DFT results

## a-HfO₂ between platinum (111) contacts, Pt atom (bonded to 1 N at 1.96 Å, 7 Pt at 2.71 to 2.83 Å and 1 Hf at 3.50 Å; bonded to the added N; in the electrode's outer plane) at interstitial N (0.9 Å outside the electrode's outer plane) in a stack
r²SCAN ΔSCF results
remark: atoms' shifts narrowly missed their lab check; one small model of the interface; the stack has a lower, rebuilt form
core-level Pt 4f binding-energy shift (relative to the mean line inside the electrode without the defect): 0.52 eV